We ran HSE06 on r2SCAN+rVV10 geometries on t-HfO₂ (P42/nmc) (epitaxial constraint: polar phase (001), biaxial strain -3%, orientation chosen by lowest energy for this phase) (remark: not checked against measurements) and found that its computed E_g is 6.2 eV.
We ran TASK on oxygen interstitial near the heterointerface of an amorphous HfO₂ film on amorphous In₃GaZn₂O₈ (0.9 Å into the amorphous HfO2 from interface 1, bonded to 2 Hf + 1 O at charge +1, bonded to 1 Hf + 1 In + 1 Zn at charge -2) (remark: one site in one model; the same calculation in HSE06 missed its lab check) and found that its disproportionation energy U_eff for 2 D^q → D^(q+1) + D^(q−1), q = 0 is 0.44 eV and its disproportionation energy U_eff for 2 D^q → D^(q+1) + D^(q−1), q = -1 is -0.33 eV.
When the reaction H(g) + Br* → HBr(g) (abstraction by a radical) at a surface Si atom on Br-covered Si(111) (surface supercell of 1.15 nm²) is calculated with HSE06-D3(BJ)//r2SCAN+rVV10 with a CCSD(T) cluster correction (remark: r2SCAN+rVV10 missed its lab check on barriers), the overall reaction barrier, maximum energy rise from any state to a subsequent state, including product desorption is 0.29 eV.
We ran BEEF-vdW on rev-vdW-DF2 geometries on an ordered monolayer of the alcohol C12H26O (R-OH → RO* + H*, R = dodecyl, H* on a surface anion) on pristine (111) face of Cu₂O (remark: this kind of calculation missed its lab check; a non-stoichiometric surface may be more stable; at one density or more, not every molecule is bonded to the surface; at one density or more, protons moved, so the layer isn't quite the equation's product; at one density or more, includes a rearrangement of the surface) and found that its packing density with the lower energy per molecule (3.23 vs. 4.84) is 3.23 molecules/nm².
We ran PBEsol on Si incorporated on the Ru sublattice in Ru₂Al₃ (space group I4/mmm) (remark: not checked against measurements) and found that its defect formation energy relative to the lowest-energy Si site at the Ru-rich limit where a native defect becomes spontaneous is 4.52 eV, its defect formation energy relative to the lowest-energy Si site at the Al-rich limit where a native defect becomes spontaneous is 0.89 eV and its relative formation energy of Si (most stable site = 0) at chemical potentials midway between the two limits is 2.70 eV.
When Cl substituting for Si at the Σ9 (221)[1-10] symmetric tilt grain boundary in fluorite CoSi2 (solute coverage 0.79 atoms/nm²) is calculated with r2SCAN, the d_min(Cl-Co) is 2.16 Å, the d_min(Cl-Si) is 2.32 Å, the q_Bader(Cl solute) is -0.68 e and the expansion normal to the boundary relative to the clean boundary is 0.03 Å.
We ran r2SCAN+rVV10 on the reaction AsCl3(g) → AsCl2* + Cl* (dissociative adsorption) at two bonded surface atoms (bare Ge and bare Ge) on H-terminated Ge(110) except at the reaction site (surface supercell of 1.36 nm²) and found that its As-Ge bond length of the newly formed bond in the product is 2.50 Å and its Cl-Ge bond length of the newly formed bond in the product is 2.22 Å.
When Si₂H₆ adsorbed on (CH₃)₃CN-precovered Mo(110) with 2.9 (CH₃)₃CN per nm² (A = 1.75 nm²) is calculated with rev-vdW-DF2 (remark: it may split as it lands), the maximum Si–H bond distance in the adsorbate is 1.50 Å and the d_Si–Si of the adsorbed species is 2.35 Å.
When tetrakis(tert-butoxo)hafnium adsorbed on a full inhibitor layer of butylphosphonic acid (bound by BuPO3H2 + OH* → PC4H10O3* + H2O; 3.4 per nm²), less one molecule per cell, on non-crystalline SiO₂ with 4.1 surface OH groups per square nanometer (supercell area of 1.45 nm²) is calculated with transition-state theory on optB88-vdW//r2SCAN+rVV10 (remark: not checked against measurements; one patch of a glass that a learned potential made; the slab has a lower form; with estimated vibrations), the common logarithm of k_des in s⁻¹ for the molecularly adsorbed species leaving intact at 150 °C is 5.9, the common logarithm of k_des in s⁻¹ for the molecularly adsorbed species leaving intact at 250 °C is 9.6 and the common logarithm of k_des in s⁻¹ for the molecularly adsorbed species leaving intact at 350 °C is 12.1.
We ran r2SCAN on Pca2_1 ZrO₂:Ge with 3.12% Ge on the cation sublattice and 1.56% uncompensated O vacancies on the O sublattice (σ = 0, single SQS configuration, Zr₃₁GeO₆₃) (remark: not checked against measurements) and found that its a lattice parameter is 5.294 Å, its cell length b is 5.066 Å and its cell length c is 5.111 Å.
When a native O interstitial in m-zirconia (charge +1, spin 1/2, about C1 symmetry, nucleus: O with 1 O at 1.36 Å and 3 Zr at 2.19 to 2.79 Å, part of the defect and with the most spin) is calculated with HSE06 (remark: this charge is never the stable one), the ¹⁷O isotropic hyperfine coupling constant is -45.0 MHz, the axial component of the ¹⁷O hyperfine tensor, (A∥ − A_iso)/2 is -103 MHz, the spin-up minus spin-down electron count in the atom's Voronoi cell is 0.559 electrons, the N_s↑ − N_s↓ in the atom's PAW sphere is 0.009 electrons and the atomic p spin population ρ_p (PAW sphere) is 0.507 electrons.
When the reaction N-H* + N-AlMe(OiPr)* → (N)2Al(OiPr)* + CH4 (later ligand exchange; following N-H* + AlMe2(OiPr) → N-AlMe(OiPr)* + CH4; the grafted Al is bonded to one N and one NH2 of the surface) on AlN(10-10), with one NH2 on each top Al and one H on each top N (0.93 nm² cell) is calculated with r2SCAN+rVV10 (remark: not checked against measurements; may be largely strain), the reaction energy ΔE_r to the isolated products is 0.55 eV, the surface reaction energy excluding product desorption is 0.36 eV and the product desorption energy is 0.19 eV.
We ran r2SCAN on r2SCAN+rVV10 geometries on an O atom (in C6H5CoO; bonded to C) of the adsorbed product of the step CoCp(CO)2 → Co(C5H5)(CO)* + CO* on bare Ir(111) slab (surface concentration Γ = 0.98 nm⁻²) (remark: the product may have lower forms) and found that its net Bader charge of the oxygen atom in the ground state is -1.15 e, its Bader charge on O in the core-hole state, including the charge of the hole is -0.74 e and its increase in the adsorbate's Bader electron population with the core hole (an overestimate of the charge transfer) is 0.88.
We ran B2GP-PLYP-D3(BJ)//ωB97X-D3(BJ) on the gas-phase DI process e⁻ + Zr(OH)₄ → 2e⁻ + Zr(OH)₃⁺ + OH (remark: not checked against measurements) and found that its 0 K thermochemical threshold energy is 11.75 eV.
When La-substituted polar orthorhombic Hf₀.₅Zr₀.₅O₂ with La on 6.25% of cation sites and 1.56% of the O sites vacant to compensate it ((001) film with ε_xx = ε_yy = -1% in the film plane, one Hf₁₅Zr₁₅La₂O₆₃ SQS supercell, homogeneous reversal, former spacer layers carrying the polarization afterwards and former polar layers acting as spacers) is calculated with r2SCAN+rVV10, the V/N_cation at the transition state is 33.72 Å³ and the computed E_g (at the transition state) is 4.1 eV.
When the initial uptake of tetrakis(dimethylamido)hafnium after the inhibitor butyl(dimethylamino)dimethylsilane (100 Pa; a layer with a one-molecule gap in each cell wherever it stays) on bare W(110) versus amorphous Si₃N₄ with surface densities of 4.3 nm⁻² NH₂ and 4.3 nm⁻² NH (gas-phase precursor at a pressure of 10 Pa) is calculated with transition-state theory on rev-vdW-DF2//r2SCAN+rVV10 (no better than guessing on published processes) (remark: this method missed its lab check on sticking probabilities; first steps on ideal surfaces, not a film's selectivity; one patch of a glass that a learned potential made; the slab has a lower form; this approach missed its lab check on selectivity; uptake on W(110) is rough), the log10 uptake rate on W(110) minus log10 uptake rate on Si₃N₄ at 150 °C is -4.6.
When Y/Sc co-doped HfO₂ (3.12/3.12 cat.%, antipolar o-phase, Pbca) with 1.56% of its O sites vacant for charge balance (σ = 0, single SQS configuration, Hf₃₀YScO₆₃) is calculated with r2SCAN+rVV10 (remark: not checked against measurements), the total energy difference with respect to the polar Pca2_1 polymorph is -15.0 meV per formula unit.
When the H interstitial adjacent to the H interstitial in HfSiO₄ (hafnium silicate) (space group I4₁/amd) (charge -2, C2 symmetry, local vibrational mode: the highest of 4, shared by the defect's H and H) is calculated with RPBE at r2SCAN's lattice, the wave number within the harmonic approximation is 2105 cm-1.
When a Si-on-Ni antisite defect in NiSi₂ (nickel disilicide) (space group Fm3̄m) is calculated with RPBE + dilute-defect thermodynamics (remark: not checked against measurements; which defect holds an off-stoichiometry is unsure), the apparent defect formation energy at 300 °C, stoichiometric composition is 0.92 eV, the effective formation energy at 300 °C with 0.2 at.% excess Ni is 1.86 eV and the effective formation energy at 300 °C with 0.2 at.% excess Si is -0.13 eV.
We ran r2SCAN on the 11 O atoms (those within 4 Å of the defect) at an O vacancy (charge 0; the missing O was bonded to 4 Zn; nearest metals Zn at 1.5 Å, Zn at 1.8 Å, Zn at 1.9 Å, Zn at 2.8 Å and Zn at 3.3 Å) in amorphous In-Ga-Zn oxide (In:Ga:Zn = 1:1:4) (remark: not checked against measurements; a learned potential made the glass) and found that its mean O 1s binding energy shift in the initial-state approximation, relative to the same atoms without the defect is 0.11 eV.
We ran PBEsol on wurtzite ZnO co-doped with Na (8.33% of cation sites) and In (8.33% of cation sites) (σ = 0, single SQS configuration, Zn₄₀Na₄In₄O₄₈) (remark: the same calculation in r2SCAN+rVV10 missed its lab check; the gap is narrow, which makes responses unsure) and found that its ε∞ (E ⊥ c) is 5.66 and its ε_∞,∥ is 5.63.
When ZnO (P63mc) with Br on 2.78% of the O sites (1.2×10²¹ cm⁻³) (periodic array of neutral dopants, at the undoped r2SCAN lattice, no spin-orbit coupling) is calculated with TASK on r2SCAN geometries (remark: not checked against measurements), the Fermi level relative to the conduction band minimum in the rigid-band model of the undoped host with the same number of electrons is 1.139 eV and the N(E_F) of the undoped host with rigid bands filled to the same electron concentration is 2e+21 per eV per cm³.
When Ag on Sn's site in α-SnO (space group P4/nmm) is calculated with r2SCAN+rVV10 with HSE06 band edges (remark: this method missed its lab check), the most positive stable charge is 0.00 e and the lowest stable charge state is -1 e.
We ran rev-vdW-DF2 on the reaction step from WOF₄* and AlH₃* to AlH₃F* and WOF₃* on the W(110) facet (remark: this method puts whole depositions too far uphill) and found that its reaction energy for separately adsorbed reactants and products is -1.72 eV.
When an In atom (bonded to 5 O; 3.95 Å from the defect) at an O vacancy (charge +2; the missing O was bonded to 1 In, 1 Ga and 2 Zn; nearest metals Zn at 1.8 Å, In at 2.1 Å, Zn at 2.5 Å, Ga at 2.7 Å and Zn at 3.1 Å) in amorphous In-Ga-Zn oxide (In:Ga:Zn = 2:1:3) is calculated with r2SCAN (remark: not checked against measurements; a learned potential made the glass; includes a lasting rearrangement of the glass; without the cell's charged background, about 0.2 eV higher per unit of positive charge; with the core hole its sign may differ), the In 1s BE shift (initial state only) vs. mean In BE of the defect-free film is 0.18 eV and the initial-state indium 1s core-electron binding energy minus that of the same atom without the defect is 0.40 eV.
We ran PBEsol ΔSCF on r2SCAN geometries on an O atom (bonded to 1 Al at 1.77 Å and 2 Hf at 2.12 to 2.16 Å; bonded to the added Al; 2.1 Å into the amorphous HfO2 from the electrode's outer plane) at Al on Ti's site (0.9 Å outside the electrode's outer plane) in a stack of TiN(001)/amorphous HfO₂/TiN(001) with an excess of 5.2 O atoms nm⁻² (remark: atoms' shifts narrowly missed their lab check; one small model of the interface; the stack has a lower, rebuilt form; includes a wider rearrangement of the stack; atoms move off their sites) and found that its O 1s chemical shift relative to the same atom in the absence of the defect is 0.59 eV, its initial-state term of ΔE_B(O 1s) relative to the same atom in the defect-free model is -0.27 eV and its ΔE_B^final(O 1s), screening term only, vs. the same atom without the defect is 0.86 eV.
When the reaction P (adatom) + Sb (top layer) → P (top layer) + Sb (adatom) (incorporation of an adatom) on clean Si(001)-2×1, with its top layer of Sb (2.36 nm² cell) is calculated with RPBE//r2SCAN+rVV10 (remark: not checked against measurements; includes a rearrangement of the surface), the incorporation energy E_inc, negative for favourable incorporation is -0.89 eV.
When the Br + Zr system (two neutral atoms in free space) (lowest electronic state found, relative to the separated-atom limit) is calculated with scalar-relativistic CCSD(T) (remark: not checked against measurements), the interaction energy at a separation of 0.9 Å is 274.6 eV, the interaction energy at a separation of 1 Å is 181.8 eV, the interaction energy at a separation of 1.1 Å is 121.6 eV, the interaction energy at a separation of 1.2 Å is 81.65 eV, the interaction energy at a separation of 1.3 Å is 54.55 eV and the interaction energy at a separation of 1.4 Å is 35.53 eV.
When *CH₃CH(CH)NC(CH₃)O + *O → *CH₃CH(C)NC(CH₃)O + *OH on Co(0001) is calculated with optB88-vdW//rev-vdW-DF2 (remark: the same calculation in rev-vdW-DF2 missed its lab check), the activation energy relative to the separately adsorbed reactants is 1.23 eV.
We ran PBE0-D3(BJ)//ωB97X-D3(BJ) on the gas-phase dissociative ionization e⁻ + HfBr(NMe2)2 → HfBr(NMe2) + NMe2⁺ + 2 e⁻ (remark: not checked against measurements; the spin-orbit correction may lower a closed shell slightly too much; a ground state's spin is unsure; the ion is taken intact, though it has a lower isomer) and found that its 0 K thermochemical threshold energy is 12.61 eV.
We ran scalar-relativistic PBE0 on the Tc + Cd system (two neutral atoms in free space) (lowest electronic state found, relative to the separated-atom limit) (remark: not checked against measurements) and found that its interaction energy at a separation of 0.8 Å is 576.2 eV, its interaction energy at a separation of 0.9 Å is 347.7 eV, its interaction energy at a separation of 1 Å is 218.3 eV, its interaction energy at a separation of 1.1 Å is 141.6 eV, its interaction energy at a separation of 1.2 Å is 93.83 eV and its interaction energy at a separation of 1.3 Å is 63.05 eV.
When HfCoP (space group Pnma) (r²SCAN meta-GGA geometry, axes labelled c, a, b from longest to shortest) is calculated with PBEsol + Boltzmann transport with a constant relaxation time (remark: the same calculation in r2SCAN missed its lab check on Hall coefficients for a constant mean free path), the normal Hall coefficient at 295 K (low field along a, negative for n-type conduction) is -202 ×10⁻¹⁰ m³/C, the ordinary R_H at 295 K (H ∥ b, low-field limit, negative if electron-like) is 7.21 ×10⁻¹⁰ m³/C, the weak-field ordinary Hall constant at 295 K for a c-axis field (positive if hole-like) is 111 ×10⁻¹⁰ m³/C and the direction-averaged initial slope dρ_H/dB of the ordinary Hall resistivity at 295 K (negative if electron-like) is -28.0 ×10⁻¹⁰ m³/C.